Calculated properties

Task: estimate the optB88-vdW result for Sn<sub>2</sub>CS<sub>2</sub> [I4/mmm, No. 139].
Answer: D(E) averaged from about 0.2 eV below to about 0.2 eV above E<sub>F</sub> 0.275 states/eV per atom

Q: What does PBE give for 1T-platinum(IV) selenide (at p = 1 GPa)?
A: The D(E) averaged from about 0.2 eV below to about 0.2 eV above E<sub>F</sub> is 0.244 states/eV per atom.

Task: estimate the PBE result for WMo<sub>4</sub> [I4/m, No. 87].
Answer: D(E) averaged from about 0.2 eV below to about 0.2 eV above E<sub>F</sub> 0.564 states/eV per atom

Q: What does AM05 give for GaNi<sub>3</sub> [Pm-3m, No. 221]?
A: The D(E) averaged from about 0.2 eV below to about 0.2 eV above E<sub>F</sub> is 0.967 states/eV per atom, the ⟨v<sub>F</sub>⟩ is 2.321 10⁵ m/s, the spin polarisation in the vicinity of the Fermi level is -38.75 % and the largest atomic spin magnetic moment is 0.263 Bohr magnetons.

Task: estimate the PBE result for Ag<sub>2</sub>Ca<sub>2</sub>SbAs [Pmm2, No. 25].
Answer: D(E) averaged from about 0.2 eV below to about 0.2 eV above E<sub>F</sub> 0.310 states/eV per atom

Q: What does PBE give for ScNbMo2Fe2 [Imm2]?
A: The D(E) averaged from about 0.2 eV below to about 0.2 eV above E<sub>F</sub> is 1.059 states/eV per atom.

Task: estimate the PBEsol+D3(BJ) result for In<sub>2</sub>TeS [R-3m, No. 166].
Answer: D(E) averaged from about 0.2 eV below to about 0.2 eV above E<sub>F</sub> 0.471 states/eV per atom and ⟨v<sub>F</sub>⟩ 7.509 10⁵ m/s

Q: What does PBE give for AgInSn [P3m1, No. 156]?
A: The D(E) averaged from about 0.2 eV below to about 0.2 eV above E<sub>F</sub> is 0.440 states/eV per atom and the ⟨v<sub>F</sub>⟩ is 9.667 10⁵ m/s.

Q: What does PBE give for Ru2Rh [C2/c]?
A: The D(E) averaged from about 0.2 eV below to about 0.2 eV above E<sub>F</sub> is 0.848 states/eV per atom.

Task: estimate the LDA result for Mn<sub>6</sub>SiSnC<sub>2</sub> [P4/mmm, No. 123] (at the lattice parameters of Mn<sub>6</sub>GaSnC<sub>2</sub>).
Answer: D(E) averaged from about 0.2 eV below to about 0.2 eV above E<sub>F</sub> 0.730 states/eV per atom, spin polarisation in the vicinity of the Fermi level -33.69 % and largest atomic spin magnetic moment 0.945 Bohr magnetons

Task: estimate the PBE result for Ta<sub>6</sub>CN<sub>2</sub> [P312, No. 149] (-1.6% (10-10) biaxial strain).
Answer: D(E) averaged from about 0.2 eV below to about 0.2 eV above E<sub>F</sub> 0.301 states/eV per atom, elastic strain energy 12.50 meV atom⁻¹ and average in-plane stress (σ<sub>xx</sub> + σ<sub>yy</sub>)/2 (tensile > 0) -9.220 GPa

Q: What does revPBE+SOC give for body-centered cubic metallic silver?
A: The D(E) averaged from about 0.2 eV below to about 0.2 eV above E<sub>F</sub> is 0.281 states/eV per atom and the ⟨v<sub>F</sub>⟩ is 13.80 10⁵ m/s.

Task: estimate the LAK result for PtNiSi<sub>2</sub> [Pmn2<sub>1</sub>, No. 31].
Answer: D(E) averaged from about 0.2 eV below to about 0.2 eV above E<sub>F</sub> 0.271 states/eV per atom

Q: What does r²SCAN give for Mo<sub>2</sub>Ni [Fm-3m, No. 225] (at p = 3 GPa)?
A: The D(E) averaged from about 0.2 eV below to about 0.2 eV above E<sub>F</sub> is 1.203 states/eV per atom and the ⟨v<sub>F</sub>⟩ is 3.627 10⁵ m/s.

Q: What does LAK give for TiNb7 [P2/m]?
A: The D(E) averaged from about 0.2 eV below to about 0.2 eV above E<sub>F</sub> is 1.355 states/eV per atom.

Task: estimate the LDA (VWN) result for TiSnTe<sub>4</sub> [P2/m, No. 10] (+1% strain applied along the [010] axis).
Answer: D(E) averaged from about 0.2 eV below to about 0.2 eV above E<sub>F</sub> 0.561 states/eV per atom